First-principles data

Task: estimate the hybrid DFT (HSE06) result for the (001) surface of Sr3InP3 (space group No. 62) (terminated by Sr over Sr and P, from the bulk band edges).
Answer: electron affinity 1.1 eV

Task: estimate the DFT (r2SCAN) result for the (010) surface of double perovskite Sr2InNbO6 (space group No. 14) (terminated by O over O and Sr).
Answer: filled surface states above valence top 0.90 eV, empty surface states below conduction bottom 0.30 eV and tensile surface stress averaged over directions 0.7 N/m

Q: What does hybrid DFT (HSE06) give for a vacancy–Zr defect pair (VHf–ZrHf) in hafnium oxide (space group No. 29) (remark: Zr_Hf–v_Hf(0) has rearranged away from the named sites; the host may rearrange around Zr_Hf–v_Hf(0); the host may rearrange around Zr_Hf–v_Hf(-1); Zr_Hf–v_Hf can rearrange into a lower defect)?
A: The transition level above valence band (0/-1) is 1.60 eV and the transition level below conduction band (0/-1) is 4.49 eV.

Task: estimate the r2SCAN with HSE06 band edges result for interstitial H (H_i) in CsNa8B21O36 (space group No. 82) (at the allowed chemical potentials that minimize its formation energy).
Answer: formation energy with Fermi level at valence band top (charge +1) -2.06 eV and formation energy with Fermi level at valence band top (charge -1) 5.68 eV

Task: estimate the hybrid DFT (HSE06) result for the (010) surface of K3NS2O6·H2O (space group P-1) (ending in OH over O, from the bulk band edges).
Answer: electron affinity 0.1 eV

Task: estimate the DFT (r2SCAN) result for the (110) surface of LuNi4Au (space group No. 216) (terminated by half a layer of Ni over LuNi2Au).
Answer: moment within spheres of topmost atoms (Ni) 0.63 μB

Task: estimate the hybrid DFT (HSE06) result for the (001) surface of C7H6NNaO3S2 (space group P212121) (ending in H over CH, from the bulk band edges).
Answer: electron affinity 2.2 eV

Q: What does r2SCAN with HSE06 band edges give for Ba3Zr2O7 (space group No. 139)?
A: The p type limit above valence band is 0.99 eV and the n type limit below conduction band is -0.44 eV.

Task: estimate the DFT (r2SCAN) result for the (10-10) surface of WRu7 (space group P-6m2) (ending in 2 Ru over WRu and, on the other side, ending in 2 Ru over 2 Ru and WRu).
Answer: mean surface energy 2.99 J/m² and mean tensile surface stress averaged over directions 3.6 N/m

Q: What does hybrid DFT (HSE06) give for Ge on the Zr site (GeZr) in K2ZrGe2O7 (space group No. 15)?
A: The transition level above valence band (+1/0) is 0.95 eV and the transition level below conduction band (+1/0) is 4.99 eV.

Q: What does r2SCAN with HSE06 band edges give for interstitial H (H_i) in Ag5(PO4)Se (space group No. 129)?
A: The transition level above valence band (+1/0) is 1.33 eV and the transition level below conduction band (+1/0) is 0.02 eV.

Task: estimate the DFT (r2SCAN) result for the (100) surface of YAuAl (space group No. 62) (terminated by Y over Al).
Answer: work function 2.6 eV